First-principles data

* intermetallic CuAl (C2/m), H at a vacancy of Cu near Cu on Al's site, replacing one 4i Al atom whose nearest neighbor is Cu at 2.43 Å, cell with β = 125°: PBEsol + defect scattering theory (remark: not checked against measurements) direction-averaged residual resistivity per atomic percent in the dilute limit 7.39 μΩ cm per at.%
* intermetallic OsAl (Pm-3m), vacancy-mediated migration of Mo, Mo_Os + V_Os start, lowest-energy pair with Mo on the Al site, rich limits from the elemental phases or spontaneous vacancy formation, competing phases ignored: optB86b-vdW on r2SCAN geometries (remark: the same calculation in r2SCAN missed its lab check; an upper bound; diffusion in real samples may be far faster) activation energy for diffusion including vacancy formation in the osmium-rich limit 3.96 eV, activation energy for diffusion including vacancy formation in the aluminum-rich limit 3.22 eV
* hydrogen-passivated Si(100)-2×1 surface with one H bonded to each dimer Si atom, reaction Si-H* + Al(acac)3 → Si-Al(acac)2* + Hacac (ligand exchange on a hydrogen-ended surface), 1.18 nm² surface cell: r2SCAN+rVV10 zero-point correction to the adsorption energy of the unreacted molecule 0.00 eV, zero-point energy correction to the reaction energy (separated reactants to separated products) 0.05 eV
* the aqueous cleavage of the Nb-O bond of NbO(OH)2-ONbO(OH)2 (a cluster model of Nb2O5) by HF2⁻, 3 further explicit waters, etchant at 1 mol/L, a path on which the metal first binds the new group: ωB97M-V/C-PCM//B3LYP-D4 (remark: this method missed its lab check; in ωB97M-V/SMD it lies below a neighboring minimum, so is no barrier from that side; includes the metal's uptake of water; the metal may hold too few waters; forms with a further bridge, which can be much lower, were left out) G(TS1) − G(separated reactants) for Nb–F bond formation with H transfer at 25 °C -58.9 kJ mol⁻¹
* surface reaction CH3CCH3_ads → CH3CCH2_ads + H_ads on NiSi(010) terminated by both Ni and Si atoms (axis convention b < a < c): RPBE//rev-vdW-DF2 (remark: the barrier may be too low, as DFT didn't follow the whole path) Ea from the adsorbed reactant 1.00 eV
* zirconium carbide (ZrC) (Fm-3m), interstitial Li (Li_i): r2SCAN (remark: not checked against measurements) solution energy of Li relative to bulk Li 3.13 eV
* α-Al2O3 (R-3c), Y–O defect pair (Y_Al–O_i), charge -1, spin 1/2, about C1 symmetry, nucleus: Al with 6 O at 1.84 to 2.04 Å, 1.9 Å from the atom with the most spin: r2SCAN on HSE06 geometries (remark: this charge is never the stable one; the isotropic part lacks core polarization) isotropic hyperfine parameter a for ²⁷Al -12.1 MHz, b(²⁷Al) = (A∥ − A_iso)/2 0.67 MHz
* reaction Ru(acac)2(CO)2* + O* → Ru(CH3C(O)CHC(CH2)O)(acac)(CO)2* + OH* on Ru(0001) precovered with 5.0 O per nm², 1.59 nm² cell, acac: acetylacetonate: optB88-vdW//rev-vdW-DF2 (remark: the same calculation in rev-vdW-DF2 missed its lab check on clean surfaces' barriers; the clean surface's cell may differ in width) change in transition-state energy from the clean surface, with both energies relative to the gas 0.66 eV
* interstitial H near the interface of amorphous Y2O3 on amorphous SiO2, 3.8 Å into the amorphous Y2O3 from interface 1, bonded to 1 O at charge +2, bonded to 3 Y at charge -1: HSE06 (remark: one site in one model; includes a wider rearrangement of the stack; the H stays a proton, with its electrons on the stack's own atoms; not converged with the cell's size; a charge may be bound only by the small cell; its depth differs with its charge; this method missed its lab check) effective U for charge state +1 3.45 eV
* amorphous In-Ga oxide (In:Ga = 1:5), O atom (neighbours Ga at 1.86 Å (which has 4 O), Ga at 1.90 Å (4 O), Ga at 1.92 Å (4 O); 3.82 Å from the defect) at an O vacancy (charge +2; the missing O was bonded to 1 In and 2 Ga; nearest metals In at 1.9 Å, Ga at 2.0 Å, Ga at 2.6 Å, Ga at 2.7 Å and In at 3.3 Å): LAK ΔSCF on r2SCAN geometries (remark: not checked against measurements; a learned potential made the glass; includes a lasting rearrangement of the glass; without the cell's charged background, about 0.2 eV higher per unit of positive charge) O 1s BE shift vs. mean O BE of the defect-free film 0.94 eV
* amorphous In-Ga-Zn oxide (In:Ga:Zn = 1:3:6), Zn atom (bonded to 4 O; 2.48 Å from the defect) at interstitial H (charge -1; as H on metal; nearest metals Zn at 1.7 Å, Ga at 1.7 Å, Zn at 2.5 Å, Zn at 2.9 Å and Zn at 3.1 Å): r2SCAN (remark: such values missed their lab check; a learned potential made the glass; usually not the lowest form at this charge) ⁶⁷Zn C_Q 19.5 MHz, electric field gradient asymmetry parameter 0.80
* (NH2 + H)/GaN(10-10) at a coverage of one NH2 on each surface Ga and one H on each surface N, reaction NH2* + HCOOH → O2CH* + NH3 (surface group's replacement), 0.99 nm² surface cell: r2SCAN+rVV10 shift in the cell's dipole toward the vacuum after the step and purge of any gaseous product, referenced to the pre-step surface -0.22 e Å
* intermetallic ScAl (Pm-3m), Cu replacing Sc (Cu_Sc), rich limits from the elemental reference phases or the onset of spontaneous vacancy formation, neglecting secondary compound phases: RPBE on r2SCAN geometries (remark: not checked against measurements; may not be converged with the cell's size) dissolution energy of Cu from bulk Cu (Sc-rich) 0.68 eV, dissolution energy of Cu from bulk Cu (Al-rich) -0.19 eV
* tantalum nitride (Ta2N) (P-31m), vacancy-mediated migration of vanadium, substitutional on the Ta site, paired with a Ta vacancy, chemical potentials limited by the elemental phases or spontaneous vacancy formation, competing compounds neglected: RPBE on r2SCAN geometries (remark: the same calculation in r2SCAN missed its lab check; diffusion in real samples may be far faster) activation energy for diffusion including vacancy formation in the tantalum-rich limit 5.47 eV, activation energy for diffusion including vacancy formation in the nitrogen-rich limit 4.29 eV
* monoclinic HfO2 (P2_1/c), Y–Cu defect pair (Y_Hf–Cu_i), most favourable atomic arrangement for each defect charge: HSE06 (remark: the supercell may bias an open shell's anisotropy; not checked against measurements) slope of defect formation energy vs. (001) biaxial tensile strain, charge state +1, Fermi level at VBM -246 meV/%, strain derivative of the defect formation energy under uniaxial tension along [100], charge state +1, Fermi level at the VBM -109 meV/%
* amorphous Mo2C with one Mo atom replaced by Si, averaged over the different sites: RPBE on r2SCAN geometries (remark: not checked against measurements; a learned potential made the glass) substitutional formation energy referenced to bulk Si and bulk Mo 0.09 eV